| crystal | symmetry | system | theory | computed direct band gap [eV] | experiment |
|---|---|---|---|---|---|
| TlI | Cmcm | - | PBEsol | 1.848 | band gap = 2.8 eV |
| cubic AlP | - | under biaxial strain of -0.8% in the (110) plane | r²SCAN+D3(BJ) | 4.025 | unstrained AlP (F-43m): smallest direct gap = 3.6 eV (298 K) |
| rocksalt LiCl | No. 225 | - | PBE0@PBE | 8.674 | band gap = 9.4 eV (NaCl structure) |
| Cd₂SSe | No. 115 | - | HSE06@PBE | 1.632 | - |